Computed values

1. tetragonal Co₂AlGe in P4/mmm: HSE12s (remark: doubtful) lowest optical-branch frequency at the BZ center (negative for an imaginary mode) 168.5 cm-1
2. monoclinic MoOBr₂I₂ in C2/m, +1.5% biaxial strain parallel to (001): r2SCAN+rVV10 lowest optical-branch frequency at the BZ center (negative for an imaginary mode) -184.7 cm-1
3. tetragonal ordered InP₀.₈As₀.₂ in I-4m2: DFT-LDA lowest optical-branch frequency at the BZ center (negative for an imaginary mode) 47.30 cm-1
4. rhombohedral PtSSe in R-3m, under +3.6% shear between [1-100] and [0001]: r2SCAN+D3(BJ) lowest optical-branch frequency at the BZ center (negative for an imaginary mode) 29.15 cm-1
5. rhombohedral InGa₄P₂As₃ in R3m, at p = 3 GPa: r²SCAN lowest optical-branch frequency at the BZ center (negative for an imaginary mode) 42.46 cm-1
6. trigonal Al₃BAs₃Sb in P3m1: r²SCAN (remark: doubtful: differences from other cells or methods may come from unequal k-meshes, smearings or other settings) lowest optical-branch frequency at the BZ center (negative for an imaginary mode) 50.44 cm-1
7. tetragonal Mg₂NbPd₃ in P4/mmm, -1% biaxial strain parallel to (100): GGA-PBEsol lowest optical-branch frequency at the BZ center (negative for an imaginary mode) 86.45 cm-1
8. tetragonal La₂NiZnC in P4/mmm: HISS lowest optical-branch frequency at the BZ center (negative for an imaginary mode) 40.84 cm-1
9. SiHF3 in Cmc21: SevenNet-0+D3(BJ) (machine-learned potential) lowest optical-branch frequency at the BZ center (negative for an imaginary mode) 26.33 cm-1
10. 3R-tantalum(IV) selenide in R3m: vdW-DF-cx lowest optical-branch frequency at the BZ center (negative for an imaginary mode) 139.2 cm-1
11. rhombohedral Cd₂Pt₃Si in R-3m: GGA-PBEsol lowest optical-branch frequency at the BZ center (negative for an imaginary mode) -57.14 cm-1
12. cubic Ca₂C in Fm-3m: r²SCAN lowest optical-branch frequency at the BZ center (negative for an imaginary mode) 227.4 cm-1